First-principles data

| Formula | Case | Functional | Remark | Log10 of the uptake rate on H-covered Co over that on SiOCH (250 °C) | Log10 of the uptake rate on H-covered Co over that on SiOCH (350 °C) |
|---|---|---|---|---|---|
| Co(0001), with a full layer of H in fcc hollows versus methylated amorphous SiO2 (a model of SiOCH), with 2.8 Si-CH3 and 1.4 OH per nm² | initial uptake of bis(ethylcyclopentadienyl)ruthenium with no inhibitor, 10 Pa precursor partial pressure | transition-state theory on rev-vdW-DF2//r2SCAN+rVV10 (no better than guessing on published processes) | this method missed its lab check on sticking probabilities; first steps on ideal surfaces, not a film's selectivity; one patch of a glass that a learned potential made; the slab may have a lower form; this approach missed its lab check on selectivity; uptake on H-covered Co may be too high; uptake on SiOCH may be too high | 2.4 | 1.4 |